Calculated properties

We ran GGA-PBEsol on V<sub>Ga</sub><sup>×</sup> (4-fold site) in monoclinic Ga<sub>2</sub>InScO<sub>6</sub> (Cm, No. 8) (30-atom host supercell) and found that its total spin moment m<sub>s</sub> of the cell is 3 μ_B and its largest atomic spin magnetic moment is 0.682 μ_B.
When Ni<sub>In</sub><sup>×</sup> in cubic InNiZrLi (F-43m, No. 216) (32-atom host supercell) is calculated with GGA-PBEsol (remark: doubtful: the moment doesn't fit the electron count, so bands are partly filled on this k-mesh), the total spin moment m<sub>s</sub> of the cell is 1.742 μ_B and the largest atomic spin magnetic moment is 0.625 μ_B.
We ran rVV10 on Sc<sub>Ti</sub> in trigonal Sn<sub>3</sub>TiS<sub>2</sub>Se<sub>6</sub> (P3m1, No. 156) (sublattice concentration 1/4) (remark: doubtful: the moment doesn't fit the electron count, so bands are partly filled on this k-mesh) and found that its total spin moment m<sub>s</sub> of the cell is 0.581 μ_B and its largest atomic spin magnetic moment is 0.050 μ_B.
We ran GGA-PBEsol on a neutral Sn vacancy in U2Ir2Sn (P4/mbm) (30-atom cell) (remark: doubtful) and found that its total spin moment m<sub>s</sub> of the cell is 9.131 μ_B.